A C atom (in C6H16HfN2; bonded to 2 H, N and C; one of 2 alike) of the adsorbed product of the step O-H* + O-Hf(NEtMe)3* → (O)2Hf(NEtMe)2* + HNEtMe (earlier: Hf(NEtMe)4 binds at O-H and loses NEtMe as HNEtMe) on hydroxylated m-ZrO2(-111) slab with 4.5 bridge-bonded OH per nm² of surface (coverage 0.75 per nm²) was studied in PBEsol ΔSCF on r²SCAN+rVV10 geometries (remark: not checked against measurements; the product may have lower forms), where its C 1s CLS relative to C bonded to 2 H, one N and one C in an isolated Hf(NEtMe)4 molecule equals -0.76 eV.
A C atom (in C4H10Al; bonded to 2 H, C and Al, and to Hf of the surface) of reacted AlEt3 (split into C4H10Al (on Hf and O) and C2H5 (on Hf)) on bare (001) surface of monoclinic HfO2 (coverage 0.95 per nm²) was studied in PBEsol ΔSCF on r²SCAN+rVV10 geometries (remark: not checked against measurements; the surface is metastable, as it has a lower form; other products may be lower), where its C 1s binding energy shift relative to C bonded to 2 H, C and Al in gas-phase triethylaluminum equals -0.47 eV.
A C atom (in a molecule with no bond to the surface; bonded to 2 O and C) of intact adsorbed tBuCOOH on hydroxyl-terminated α-Al2O3(0001) at a bridging OH coverage of 15.3 nm⁻² (coverage 0.73 per nm²) was studied in PBEsol ΔSCF on r²SCAN+rVV10 geometries (remark: not checked against measurements; less sure, as electrons probably drifted into a level that the hole pulls down), where its core-level C 1s binding-energy shift (relative to C bonded to 2 O and C in gaseous tBuCOOH) equals -1.53 eV.
A C atom (bonded to O and 2 C, and to O of the surface) of intact adsorbed acetylacetone (enol) on clean β-Ga2O3(010) surface (coverage 0.73 per nm²) was studied in HSE06 ΔSCF on r²SCAN+rVV10 geometries (remark: not checked against measurements; the surface is metastable, as it has a lower form; at best metastable, as a reacted form is lower; a bond of the surface opens), where its E_B(C 1s) − E_B(C 1s of Hacac gas, site bonded to O and 2 C with heavy atoms at 1.31, 1.38 and 1.49 Å) equals 0.27 eV.
Within r²SCAN ΔSCF on r²SCAN+rVV10 geometries, a C atom (bonded to 3 H and C) of intact adsorbed RuCpEt(CO)2 on pristine tungsten (110) substrate (coverage 0.88 per nm²) (remark: not checked against measurements) is found to have a core-level C 1s binding-energy shift (relative to C bonded to 3 H and C in gaseous RuCpEt(CO)2, after adding the adsorbate-free surface's work function) of -0.65 eV, an initial-state part of the C 1s shift (relative to C bonded to 3 H and C in gaseous RuCpEt(CO)2, after adding the adsorbate-free surface's work function) of 1.27 eV and a final-state (screening) part of the C 1s shift (relative to C bonded to 3 H and C in gaseous RuCpEt(CO)2, after adding the adsorbate-free surface's work function) of -1.92 eV.
Within PBEsol ΔSCF on r²SCAN+rVV10 geometries, a C atom (in C4H10AlO; bonded to 3 H and C; one of 2 alike) of reacted AlMe2(OiPr) (split into C4H10AlO (on Al and N) and CH3 (on Al)) on bare AlN(10-10) (coverage 0.59 per nm²) (remark: not checked against measurements; other products may be lower) is found to have a C 1s binding energy shift relative to C bonded to 3 H and C in gas-phase AlMe2(OiPr) of -0.56 eV.
Within r²SCAN ΔSCF on r²SCAN+rVV10 geometries, a C atom (bonded to H, 2 C and Mo; C-C 1.45 to 1.46 Å, C-Mo 2.23 Å) of intact adsorbed Mo(C6H6)2 on pristine cobalt (0001) substrate (coverage 1.19 per nm²) (remark: not checked against measurements; partly dissociated, with a bond stretched by over 18%) is found to have a core-level C 1s binding-energy shift (relative to C bonded to H, 2 C and Mo in gaseous Mo(C6H6)2, after adding the adsorbate-free surface's work function) of -1.18 eV, an initial-state part of the C 1s shift (relative to C bonded to H, 2 C and Mo in gaseous Mo(C6H6)2, after adding the adsorbate-free surface's work function) of 1.15 eV and a final-state (screening) part of the C 1s shift (relative to C bonded to H, 2 C and Mo in gaseous Mo(C6H6)2, after adding the adsorbate-free surface's work function) of -2.33 eV.
Within PBEsol ΔSCF on r²SCAN+rVV10 geometries, a C atom (in CH3O; bonded to 3 H and O) of reacted MeOH (split into CH3O (on Ta) and H (on Ta)) on bare θ-TaN(0001), ending in Ta (coverage 1.12 per nm²) (remark: not checked against measurements; the surface is metastable, as it has a lower form; other products may be lower) is found to have a core-level C 1s binding-energy shift (relative to C bonded to 3 H and O in gaseous MeOH, after adding the adsorbate-free surface's work function) of -0.95 eV.
Within r²SCAN ΔSCF on r²SCAN+rVV10 geometries, a C atom (bonded to 3 H and N; one of 4 alike) of intact adsorbed SiMe2(NMe2)2 on bare Ta(110) (coverage 0.81 per nm²) (remark: not checked against measurements; at best metastable, as a reacted form is lower) is found to have a C 1s CLS (reference: C bonded to 3 H and N in gaseous BDMADMS, adsorbate-free surface WF added) of -0.09 eV, an initial-state part of the C 1s shift (relative to C bonded to 3 H and N in gaseous SiMe2(NMe2)2, after adding the adsorbate-free surface's work function) of 2.29 eV and a final-state (screening) part of the C 1s shift (relative to C bonded to 3 H and N in gaseous SiMe2(NMe2)2, after adding the adsorbate-free surface's work function) of -2.38 eV.
Within PBEsol ΔSCF on r²SCAN+rVV10 geometries, a C atom (bonded to H and C, and to 2 Ru of the surface) of intact adsorbed C2H2 on H/Ru(0001) (1 ML, fcc hollow) (coverage 0.99 per nm²) (remark: not checked against measurements; at best metastable, as a reacted form is lower; a bond of the surface opens) is found to have a C 1s core-level shift relative to C bonded to H and C in gas-phase C2H2 (adsorbate-free surface's work function added) of -2.64 eV.
A C atom (bonded to 1 C at 1.57 Å and 3 Si at 1.92 to 1.94 Å; 1.7 Å from the defect's centre; 5.9 Å into the 4H-SiC from the interface at the C face (000-1) of 4H-SiC) at a Si vacancy (charge +1; spin moment 1 μB; 6.4 Å into the 4H-SiC from the interface at the C face (000-1) of 4H-SiC) in a stack of SiO2 on 4H-SiC(0001) and (000-1) was studied in r²SCAN ΔSCF on HSE06 geometries (remark: atoms' shifts narrowly missed their lab check; one small model of the interface; the mean of any spin-split line; atoms move off their sites), where its C 1s XPS chemical shift from the mean binding energy in the defect-free 4H-SiC interior equals 1.10 eV.
Within r²SCAN ΔSCF on r²SCAN+rVV10 geometries, a C atom (in C2H5O; bonded to 3 H and C) of reacted Si(OEt)4 (split into C6H15FO3Si (with F from the slab, with no bond to the surface) and C2H5O (on Si)) on Si(100)-(2×1), with one F on each dimer atom (coverage 0.85 per nm²) (remark: not checked against measurements; other products may be lower) is found to have a ΔBE(C 1s) relative to the C bonded to 3 H and C in gaseous tetraethyl orthosilicate of -0.35 eV, an initial-state part of the C 1s shift (relative to C bonded to 3 H and C in gaseous Si(OEt)4) of 1.03 eV and a final-state (screening) part of the C 1s shift (relative to C bonded to 3 H and C in gaseous Si(OEt)4) of -1.38 eV.
Beryllium at the carbon position in 4H-silicon carbide (4H polytype, charge -2, on the C site with 4 Si at 1.89 Å, atom: C with 4 Si at 1.84 to 1.91 Å, 3.1 Å from the defect) was studied in PBEsol ΔSCF on r²SCAN geometries (remark: such values missed their lab check; metastable, as the same atoms form a lower defect), where its C 1s BE shift referenced to the same crystallographic site in the pristine host equals -0.95 eV and its C 1s core-level binding energy shift relative to the average over C sites in the perfect crystal equals -0.92 eV.
A C atom (bonded to H, 2 C and Mg; one of 2 alike) of intact adsorbed MgCp2 on bare RuAl (110) substrate (coverage 1.00 per nm²) was studied in PBEsol ΔSCF on r²SCAN+rVV10 geometries (remark: not checked against measurements; partly dissociated, with a bond stretched by over 18%; at best metastable, as a reacted form is lower), where its core-level C 1s binding-energy shift (relative to C bonded to H, 2 C and Mg in gaseous MgCp2, after adding the adsorbate-free surface's work function) equals -1.04 eV.
Within PBEsol ΔSCF on r²SCAN+rVV10 geometries, a C atom (in C9H24N3Zr; bonded to 2 H, N and C; one of 3 alike) of the adsorbed product of the step O-H* + Zr(NEtMe)4 → O-Zr(NEtMe)3* + HNEtMe on (0001)-oriented hexagonal La2O3 with a hydroxylated surface carrying 10.0 OH sites per nm² (coverage 0.83 per nm²) (remark: not checked against measurements; one of several forms of this termination; the surface is metastable, as it has a lower form; the product may have lower forms; a little less sure, as it converged slowly) is found to have a C 1s core-electron binding-energy shift referenced to the C with 2 H, N and C neighbours in gas-phase TEMAZr of -1.40 eV.
Within PBEsol ΔSCF on r²SCAN+rVV10 geometries, a C atom (in C2H5O; bonded to 2 H, O and C) of the adsorbed product of the step OH* + EtOH → OEt* + H2O on OH-terminated bixbyite In2O3(111) with a bridging OH density of 3.4 nm⁻² (coverage 0.56 per nm²) (remark: not checked against measurements; the product may have lower forms) is found to have a ΔE_B(C 1s) relative to gas-phase ethanol (C bonded to 2 H, O and C) of -1.90 eV.